Within r2SCAN+rVV10, the reaction Zr-O + H2O → Zr-OH + H-O of one molecule with one Zr-O bond in amorphous ZrSiO4 (at one 1.99 Å bond picked as typical, with the attacked Zr bonded to 8 O, and the leaving O to 1 Si and 1 Zr at an angle of 160° to the bond, before the molecule comes) (remark: a learned potential made the glass) is found to have a Bader charge of the attacked Zr of 2.69 e and a Bader charge of the leaving O of -1.47 e.
Within r2SCAN+rVV10, the reaction Zr-O + H2 → Zr-H + H-O of one molecule with one Zr-O bond in non-crystalline ZrO2 (at one 2.16 Å bond picked for a low product, with the attacked Zr bonded to 6 O, and the leaving O to 3 Zr at angles of 101° and 102° to the bond, before the molecule comes) (remark: a learned potential made the glass) is found to have a Bader charge of the attacked Zr of 2.65 e and a Bader charge of the leaving O of -1.35 e.